First-principles data

When MoVSi (P4/nmm) is calculated with SCAN, the mean atomic volume is 13.7 A^3/atom.

When HfZr<sub>5</sub>Ga<sub>3</sub>N<sub>3</sub> (Cm) is calculated with HSEsol, the mean density of states in a window of roughly ±0.4 eV centred on E<sub>F</sub> is 0.303 states/eV per atom.

We ran rVV10 on boron(III) bromide (P6<sub>3</sub>/m) (remark: without LO-TO splitting) and found that its top zone-centre optical mode is 749 1/cm.

When Zr2P2TeSe (Imm2) is calculated with PBEsol, the ΔE<sub>f</sub> is -1.08 eV/atom.

When CsCo<sub>2</sub>P<sub>2</sub> (I4/mmm) (uniaxial ε_[001] = +1.6%, ε<sub>⊥</sub> = 0) is calculated with HSE06 (remark: without LO-TO splitting), the top zone-centre optical mode is 412 1/cm.

When V3C2N (Immm) is calculated with HISS, the θ<sub>D</sub> from the mean sound velocity is 1013 K.

We ran PBEsol on SrHg<sub>3</sub>Ga (I4mm) and found that its mean atomic volume is 24.6 A^3/atom.

When HfAgNiAl (P6<sub>3</sub>mc) is calculated with MACE-MPA-0 (machine-learned potential), the minimum optical phonon frequency ω<sub>min</sub> at the Γ point (imaginary modes negative) is 74.47 1/cm.